PbRuSn (space group No. 46) was studied in hybrid DFT (HSE06), where its longitudinal speed of sound in a polycrystal equals 4.121 km/s, its transverse speed of sound in a polycrystal equals 2.239 km/s and its elastic Debye temperature equals 272.7 K.
PdRh(10-11) (space group No. 164) (9.1 Å thin film) was studied in DFT (LDA) (remark: doubtful: it includes the strain energy of another functional's geometry), where its surface energy equals 2.67 J/m2.
The (100) surface of Mg3S2Se (space group Immm) (3.7 Å film) was studied in DFT-PBEsol, where its electron affinity equals 3.42 eV.
Within MS-PBEl, BaIr4Si4 (space group No. 87) is found to have a density of states within about 0.4 eV of the Fermi level of 0.266 states/eV per atom.